Calculated properties

Formula	Space group	System	Method	Remark	Result
a shorted capacitor of wurtzite Al0.67Sc0.33N (0001) on Pt(111) and under Zr-ended ZrN(111)	-	8 cation planes thick, ordered alloy with zigzag chains of the rarer cation, fcc Pt and rock-salt ZrN strained to fit the film, abrupt single-domain model, polarized toward the top interface, planes counted from the interface that the polarization points away from	r2SCAN+rVV10	not checked against measurements	out-of-plane component of the cation–anion relative polar displacement for cation layer 1 0.39 Å; out-of-plane component of the cation–anion relative polar displacement for cation layer 2 0.46 Å; out-of-plane component of the cation–anion relative polar displacement for cation layer 3 0.46 Å; out-of-plane component of the cation–anion relative polar displacement for cation layer 4 0.46 Å; out-of-plane component of the cation–anion relative polar displacement for cation layer 5 0.46 Å; out-of-plane component of the cation–anion relative polar displacement for cation layer 6 0.46 Å
Cu	No. 225	ordered alloy with rhodium at a site fraction x = 1/16 on the copper sublattice, neutral Cu15Rh cell, space group Im-3m	RPBE	-	average lattice constant a (per host unit cell) 3.687 Å
amorphous In-Ga-Zn oxide (In:Ga:Zn = 1:4:1)	-	O atom (bonded to 1 In and 2 Ga; 3.49 Å from the defect) at an O vacancy holding one H (charge +1; as H on metal; the missing O was bonded to 1 In and 2 Ga; nearest metals Ga at 1.8 Å, Ga at 1.9 Å, In at 2.4 Å, Ga at 3.2 Å and Ga at 3.5 Å)	r2SCAN	not checked against measurements; a learned potential made the glass; without the cell's charged background, about 0.2 eV higher per unit of positive charge; with the core hole its sign may differ	initial-state chemical shift of the O 1s binding energy from its mean in the defect-free film 0.49 eV; O 1s binding energy shift without final-state effects, relative to the same atom in the absence of the defect 0.11 eV
Si	No. 227	interstitial silver atom at a 90° Shockley partial dislocation, Burgers vector 1/6⟨112⟩, line along ⟨110⟩, glide plane (111), core structure: glide set, with the double-period reconstruction, one defect per 15.4 Å of line	HSE06 on r2SCAN geometries	the same calculation in r2SCAN missed its lab check	defect–dislocation binding energy at E_F = E_V + 0.09 eV, positive for attraction 1.00 eV; defect–dislocation binding energy at E_F = E_V + 0.97 eV, positive for attraction 1.07 eV
InAlP2 (space group P-4m2) with 12.5% of the In atoms replaced by Sn (1.4×10²¹ cm⁻³)	-	non-SOC calculation, ordered alloy host at its undoped r2SCAN lattice constants, periodic neutral impurity array	HSE06 on r2SCAN geometries	not checked against measurements; unreliable, as the coarse k-mesh may polarize the carriers falsely	magnetic moment per dopant atom 0.99 Bohr magnetons; on-site magnetic moment of tin 0.15 Bohr magnetons; magnetic moment on the nearest neighbors of Sn 0.24 Bohr magnetons
GaN(0001) with 75% of a monolayer of Cl, counted per top Ga atom	-	one impact of a neutral 35 eV Ar atom, 0° incidence, aimed 0.1 Å from the midpoint of the widest opening between the uppermost atoms, line of flight 0.89 Å from a Ga atom lying 0.1 Å beneath the top and 0.96 Å from a N atom lying 0.7 Å beneath the top, T_slab = 0 K, depths below the topmost host atom (negative above)	r2SCAN molecular dynamics	one trajectory, not a mean	instantaneous depth of the bombarding particle 1 fs into the trajectory -4.77 Å; instantaneous depth of the bombarding particle 6 fs into the trajectory -4.12 Å; instantaneous depth of the bombarding particle 11 fs into the trajectory -3.47 Å; instantaneous depth of the bombarding particle 16.1 fs into the trajectory -2.83 Å; instantaneous depth of the bombarding particle 21.5 fs into the trajectory -2.18 Å; instantaneous depth of the bombarding particle 27 fs into the trajectory -1.53 Å
bare Al(111)	-	reaction NH2* → NH* + H* (ligand's decomposition on a metal; following NH3 → NH2* + H), 1.10 nm² cell	transition-state theory on r2SCAN+rVV10	not checked against measurements	log10 k (k in s⁻¹) at 100 °C -1.0; log10 k (k in s⁻¹) at 200 °C 2.0; log10 k (k in s⁻¹) at 300 °C 3.9; log10 k (k in s⁻¹) at 400 °C 5.3
NHNH adsorbed on Ir(100)	-	-	detailed balance with unit sticking on rev-vdW-DF2	this method missed its lab check on binding energies	log10 of the desorption rate constant in s⁻¹ at 200 °C -15.8; log10 of the desorption rate constant in s⁻¹ at 300 °C -9.9; log10 of the desorption rate constant in s⁻¹ at 400 °C -5.8
individual Mo adatom on Pt(111) in the presence of 0.25 ML of coadsorbed N	-	-	r2SCAN+rVV10	the adatom is metastable, as it's lower once it enters or rearranges the surface; the program warned about an electronic state; the added element's arrangement is assumed	shortest interatomic distance to N at the equilibrium adsorption site (lowest in energy) 1.69 Å; adatom height at the lowest-energy site, relative to the outermost atom of the clean surface 0.87 Å; q_Bader at the most stable adsorption site 1.34 e; unsigned Hirshfeld spin moment of the adatom in its ground-state adsorption site 0.92 Bohr magnetons
substitutional F on the O site in amorphous In-Ga-O (In:Ga = 2:1)	-	O site, originally CN = 4 with r(O–In) = 2.12, 2.15, 2.24, 2.26 Å	HSE06	a learned potential made the glass; not checked against measurements; one site in one model; one of its charges may have a lower form; it settled at another place or with other bonds; includes a lasting rearrangement of the glass	(+1/-1) transition level below the conduction band -1.33 eV
gas-phase formation of RuCl2I2 and HCl from RuCl3I and HI by protonolysis	-	-	PBE0-D3(BJ) on a saddle from the learned potential OrbMol-v2	not checked against measurements; DFT didn't confirm this saddle; a ground state's spin is unsure	electronic energy change from the separated reactants to the transition structure on the singlet potential energy surface 18.7 kJ mol⁻¹
interstitial C near the interface of Si4O5N2 on Si(001)	-	0.7 Å into the Si from interface 2, bonded to 1 H + 3 Si at charge +2, bonded to 3 Si at charge -2	HSE06	one site in one model; one charge is only metastable; includes a wider rearrangement of the stack; its rebonding leaves an atom further out short of a bond; not converged with the cell's size; this method missed its lab check	E − E_v of Si for the vertical -2 → -1 transition 0.86 eV; relaxation energy after the vertical transition from charge -2 to -1 0.63 eV; ΔQ = (Σ m_i ΔR_i²)^½ between charge states -1 and -2 3.7 amu^½ Å